{"compound": "monoclinic Ga(CO3)F", "space_group": "P2_1", "method": "r2SCAN+rVV10", "net magnetization [μ_B/atom]": 0.0}
{"compound": "WC-type RuB", "method": "DFT-r2SCAN", "shear modulus of elasticity [GPa]": 193, "modulus of elasticity [GPa]": 484}
{"compound": "monoclinic CaCoCrVSe6", "space_group": "Cm", "method": "DFT-r2SCAN", "E_f [eV atom⁻¹]": -1.0}
{"compound": "BiRuO3F", "space_group": "Cc", "method": "DFT-r2SCAN", "mean atomic volume [A^3/atom]": 13}
{"compound": "LiAlSnSe4", "space_group": "I-4", "method": "HSEsol", "E_f [eV atom⁻¹]": -0.9}
{"compound": "TiMnFeGa", "space_group": "F-43m", "method": "optB88-vdW", "crystal density [g/cm³]": 7.51, "decomposition energy (negative if stable) [meV atom⁻¹]": 22, "total density of states (TDOS) at EF [per eV per atom]": 1.18}
{"compound": "BaPt2Al2", "space_group": "I4/mmm", "method": "DFT-r2SCAN", "shear modulus of elasticity [GPa]": 25, "modulus of elasticity [GPa]": 64}
{"compound": "Ni2TaSi", "space_group": "P63/mmc", "method": "DFT-r2SCAN", "mean atomic volume [A^3/atom]": 12}
{"compound": "orthorhombic PaVN3", "space_group": "Pnma", "method": "DFT-r2SCAN", "shear modulus of elasticity [GPa]": 120, "modulus of elasticity [GPa]": 310}
{"compound": "monoclinic ScSiBi4", "space_group": "C2/m", "method": "r2SCAN+rVV10", "mean atomic volume [A^3/atom]": 30}
{"compound": "monoclinic CuAl2SbO6", "space_group": "C2/m", "method": "r2SCAN+rVV10", "mean atomic volume [A^3/atom]": 13}
{"compound": "tetragonal MnFeNi2B2", "space_group": "P-42m", "system": "double counting: fixed, bands: r2scan, kelvin: 600", "method": "r2SCAN+DMFT at 600 K with a fixed double counting", "proportion of states on the magnetic ions at the poorer edge of the DMFT band gap, defined as 0 if the gap is absent or set by a broad band [%]": 0.00}
{"compound": "tetragonal Fe2Ti3N3", "space_group": "I4/mmm", "method": "DFT-r2SCAN", "remark": "the magnetic order is undecided", "site magnetic moment (max.) [Bohr magnetons]": 2.61, "saturation magnetic polarisation Js [T]": 0.00, "absolute spin polarisation at the Fermi level [%]": 0.00, "magnetic energy difference ΔE = E_other − EFM (lowest-energy other order) [meV per magnetic atom]": -3.9}
{"compound": "cubic Ti3Mn3O", "space_group": "Fd-3m", "method": "DFT-r2SCAN", "remark": "the magnetic order is undecided", "site magnetic moment (max.) [Bohr magnetons]": 2.64, "saturation magnetic polarisation Js [T]": 0.00, "absolute spin polarisation at the Fermi level [%]": 0.00, "magnetic energy difference ΔE = E_other − EFM (lowest-energy other order) [meV per magnetic atom]": -20}
{"compound": "hexagonal MgTe", "space_group": "P6_3/mmc", "measured": "MgTe (wurtzite, P63mc): formation enthalpy -209.2 kJ/mol (298 K)", "method": "r2SCAN+rVV10", "E_f [eV atom⁻¹]": -0.9}
{"compound": "orthorhombic YRuVO6", "space_group": "Cccm", "method": "DFT-r2SCAN", "net magnetization [μ_B/atom]": 0.1}
{"compound": "orthorhombic CaB2H8", "space_group": "Fddd", "method": "DFT-r2SCAN", "E_f [eV atom⁻¹]": -0.1}
{"compound": "rhombohedral SrSn4", "space_group": "R-3m", "method": "r2SCAN+rVV10", "E_f [eV atom⁻¹]": -0.3}
{"compound": "K2Ba(O2)2", "space_group": "I4/mmm", "method": "DFT-r2SCAN", "net magnetization [μ_B/atom]": 0.0}
{"compound": "trigonal Mg3FeInN4", "space_group": "P3m1", "method": "DFT-r2SCAN", "crystal density [g/cm³]": 4.54, "decomposition energy (negative if stable) [meV atom⁻¹]": 67, "E_coh [eV atom⁻¹]": 3.99}
{"compound": "TaPtTe3", "space_group": "C2/m", "method": "r2SCAN+rVV10", "E_f [eV atom⁻¹]": -0.3}
{"compound": "WMo", "space_group": "Cmmm", "method": "DFT-r2SCAN", "E_f [eV atom⁻¹]": 0.0}
{"compound": "Mg3O2(TeO3)", "space_group": "P21", "method": "r2SCAN+rVV10", "mean atomic volume [A^3/atom]": 12}
{"compound": "trigonal Co3Cu5", "space_group": "P-3m1", "method": "DFT-r2SCAN", "remark": "the magnetic order is undecided", "site magnetic moment (max.) [Bohr magnetons]": 1.96, "saturation magnetic polarisation Js [T]": 0.71, "absolute spin polarisation at the Fermi level [%]": 37, "magnetic energy difference ΔE = E_other − EFM (lowest-energy other order) [meV per magnetic atom]": 0.0}